Simulation summary

* W2NiIr (space group #25): r²SCAN ρλ along the worst axis 13.2 ×10⁻¹⁶ Ω m²
* Sr3Mn2PuO9 (space group #12): r²SCAN+U effective hole mass parallel to b 1.5 m₀